Calculated properties

CsK4CuO2S (space group P4/mmm) by MS-B86bl -> E_f -0.98 eV/atom
trigonal Al6PSb5 (space group P3m1) by DFT-LDA -> E_f -0.22 eV/atom
hexagonal YVB4 (space group P6/mmm) by r²SCAN -> E_f -0.72 eV/atom
tetragonal TaRu2Co (space group P4/mmm) by GGA-PBEsol -> E_f -0.20 eV/atom